compound; system; method; remark; thermochemical threshold energy at 0 K [eV]
dissociative electron capture by gaseous SiH(CF3) to form the SiH⁻ anion and neutral CF3; -; PBE0-D3(BJ)//ωB97X-D3(BJ); not checked against measurements; 1.50
gas-phase dissociative electron attachment e⁻ + SnMe3(GeH3) → SnMe2(GeH3)⁻ + CH3; -; PBE0-D3(BJ)//ωB97X-D3(BJ); not checked against measurements; 0.88
the gas-phase ion-pair formation e⁻ + CHFBr2 → CHFBr⁺ + Br⁻ + e⁻; -; CCSD(T)//ωB97X-D3(BJ); not checked against measurements; 7.78
gas-phase dissociative electron attachment e⁻ + InMe(OEt) → In(OEt) + CH3⁻; -; ωB97M-V//ωB97X-D3(BJ); not checked against measurements; 0.61
the gas-phase dissociative ionization e⁻ + RhCl2(NH2) → RhCl2⁺ + NH2 + 2 e⁻; -; r²SCAN-D4//ωB97X-D3(BJ); "not checked against measurements; a ground state's spin is unsure"; 11.99
gas-phase electron-impact dissociative ionization e + LaBr2(NH2) → LaBr(NH2)⁺ + Br + 2e; -; B2GP-PLYP-D3(BJ)//ωB97X-D3(BJ); not checked against measurements; 10.14
gas-phase dissociative ionization e⁻ + BMeI2 → BI2⁺ + CH3 + 2 e⁻; -; PBE0-D3(BJ)//ωB97X-D3(BJ); not checked against measurements; 11.16
gas-phase dissociative ionization e⁻ + SnCp2 → SnCp⁺ + Cp + 2 e⁻; -; ωB97M-V//ωB97X-D3(BJ); not checked against measurements; 7.82
gas-phase EI fragmentation pathway AlH3(CO) + e⁻ → [AlH3]⁺ + CO + 2e⁻; -; r²SCAN-D4//ωB97X-D3(BJ); not checked against measurements; 10.73
gas-phase dissociative electron attachment e⁻ + NEt → CH3CHN + H⁻; parent molecule: ethylnitrene; PBE0-D3(BJ)//ωB97X-D3(BJ); not checked against measurements; 0.74
dissociative electron capture by gaseous Co(CO)2(NO) to form the Co(CO)(NO)⁻ anion and neutral CO; -; B2GP-PLYP-D3(BJ)//ωB97X-D3(BJ); not checked against measurements; 0.10
gas-phase EI fragmentation pathway AlF(NH2)2 + e⁻ → [AlF(NH2)]⁺ + NH2 + 2e⁻; -; CCSD(T)//ωB97X-D3(BJ); not checked against measurements; 12.20
gas-phase dissociative electron attachment e⁻ + MoCl5(NHMe) → MoCl4(NHMe) + Cl⁻; -; B2GP-PLYP-D3(BJ)//ωB97X-D3(BJ); not checked against measurements; -1.85
the gas-phase ion-pair formation e⁻ + Ru(CO)4(PMe3) → Ru(CO)4⁻ + PMe3⁺ + e⁻; -; B2GP-PLYP-D3(BJ)//ωB97X-D3(BJ); not checked against measurements; 7.92
gas-phase reaction e + (GaI3)2 → GaI3⁺ + GaI3 + 2e (dissociative ionisation); -; B2GP-PLYP-D3(BJ)//ωB97X-D3(BJ); not checked against measurements; 10.24
gas-phase dissociative electron attachment e⁻ + Mo(dmae) → Mo + dmae⁻; dmae: 2-dimethylaminoethoxo; B2GP-PLYP-D3(BJ)//ωB97X-D3(BJ); not checked against measurements; 1.72
the gas-phase dissociative ionization e⁻ + SnCl3(OAc) → SnCl2(OAc)⁺ + Cl + 2 e⁻; -; ωB97M-V//ωB97X-D3(BJ); not checked against measurements; 11.13
dissociative electron capture by gaseous ZrCl4(CO) to form the ZrCl4⁻ anion and neutral CO; -; ωB97M-V//ωB97X-D3(BJ); not checked against measurements; -1.46
gas-phase dissociative electron attachment e⁻ + InMe(NMe2) → InMe⁻ + NMe2; -; r²SCAN-D4//ωB97X-D3(BJ); not checked against measurements; 0.76
the gas-phase dissociative electron attachment e⁻ + MoBr2 → MoBr⁻ + Br; -; CCSD(T)//ωB97X-D3(BJ); not checked against measurements; 1.92
dissociative ionization of gaseous TaF2(NH2) by electron impact to give TaF2 + NH2⁺ + 2 e⁻; -; CCSD(T)//ωB97X-D3(BJ); "not checked against measurements; a ground state's spin is unsure"; 15.65
gas-phase ion-pair formation e⁻ + GeHMe2 → GeMe2⁺ + H⁻ + e⁻; -; ωB97M-V//ωB97X-D3(BJ); not checked against measurements; 9.30
gas-phase dissociative electron attachment e⁻ + SiMe2F2 → SiMe2F + F⁻; -; r²SCAN-D4//ωB97X-D3(BJ); not checked against measurements; 3.57
gas-phase dissociative electron attachment e⁻ + Me2C=CH2 → CH3C(CH2)2⁻ + H; parent molecule: isobutene; CCSD(T)//ωB97X-D3(BJ); not checked against measurements; 3.28
gas-phase dissociative ionization e⁻ + nacnac → CH3NC(CH3)CHCCH3⁺ (rearranged) + NMe + 2 e⁻; parent molecule: the neutral radical of the N,N'-dimethyl-2,4-pentanediiminato ligand; ωB97M-V//ωB97X-D3(BJ); not checked against measurements; 9.19
gas-phase dissociative electron attachment e⁻ + HfMeF3 → HfF3 + CH3⁻; -; ωB97M-V//ωB97X-D3(BJ); not checked against measurements; 3.45
gas-phase dissociative electron attachment e⁻ + Cr(acac)2 → Cr(acac)⁻ + acac; acac: acetylacetonato; ωB97M-V//ωB97X-D3(BJ); not checked against measurements; 4.94
the gas-phase dissociative ionization e⁻ + GaCl2(NEt2) → GaCl(NEt2)⁺ + Cl + 2 e⁻; -; PBE0-D3(BJ)//ωB97X-D3(BJ); not checked against measurements; 10.98
the gas-phase dissociative electron attachment e⁻ + Si(CH2tBu)F3 → Si(CH2tBu)F2 + F⁻; -; ωB97M-V//ωB97X-D3(BJ); not checked against measurements; 3.71
the gas-phase dissociative ionization e⁻ + Ga(NCO)2 → Ga(NCO) + NCO⁺ + 2 e⁻; -; PBE0-D3(BJ)//ωB97X-D3(BJ); not checked against measurements; 13.83
the gas-phase dissociative ionization e⁻ + LuCl3 → LuCl2 + Cl⁺ + 2 e⁻; -; r²SCAN-D4//ωB97X-D3(BJ); not checked against measurements; 18.25
the gas-phase dissociative ionization e⁻ + SiH3CH2SiH2Me → SiH3CHSiH2CH3 + H⁺ + 2 e⁻; parent molecule: 1,3-disilabutane; r²SCAN-D4//ωB97X-D3(BJ); not checked against measurements; 17.59